Calculated properties

Formula  Space group  Case  experiment  Theory  Remark  Result
CaCeEuYBi<sub>2</sub>Au<sub>2</sub>O<sub>12</sub>  P1, No. 1  -  -  r2SCAN meta-GGA  the magnetic order is undecided  net magnetic moment μ 0.00 Bohr magnetons per atom
ZnNi3O4  R-3m  -  -  r²SCAN+U  -  volume 9.3 Å^3/atom
V8C7  Fmmm  no spin  V8C7 (cubic, P4332): density 5480 kg/m³  r2SCAN meta-GGA  -  density ρ 5.75 g cm⁻³; cohesive energy E<sub>c</sub> 6.64 eV/atom; density of states at the Fermi energy 0.628 per eV per atom
Ag<sub>2</sub>MoO<sub>5</sub>  I4<sub>1</sub>/a, No. 88  -  -  r²SCAN+U  -  maximum on-site magnetic moment 0.35 μB; saturation magnetic polarisation J<sub>s</sub> 0.00 T; energy of the lowest non-ferromagnetic order relative to the ferromagnetic state -18 meV per magnetic atom